Relaxed structures from a DFT study of the gas-phase protolysis BBr2OH + H2O → BBr(OH)2 + HBr

They can include metastable forms and fragments. Learned potentials proposed many of the starting structures.

A free molecule (1 B, 2 Br, 1 H and 1 O atoms, singlet), relaxed in ωB97X-D3(BJ):
5
pbc="F F F"
O 0.665 0.776 -0.469
H 1.023 0.349 -1.259
B -0.165 -0.007 0.235
Br -0.563 -1.801 -0.331
Br -0.961 0.682 1.823

A free molecule (1 B, 1 Br, 2 H and 2 O atoms, singlet), relaxed in ωB97X-D3(BJ):
6
pbc="F F F"
O 0.365 -1.296 0.314
H 1.19 -1.321 0.809
B -0.033 -0.048 -0.017
O -1.18 0.122 -0.711
H -1.385 1.043 -0.9
Br 1.043 1.5 0.504

The reactants' complex (1 B, 2 Br, 3 H and 2 O atoms, singlet), relaxed in ωB97X-D3(BJ):
8
pbc="F F F"
O -0.129 1.083 0.586
H 0.576 0.642 0.052
B -1.288 0.444 0.633
Br -1.575 -1.238 -0.301
Br -2.75 1.158 1.639
O 1.644 -0.318 -0.923
H 1.082 -1.072 -1.157
H 2.439 -0.699 -0.528
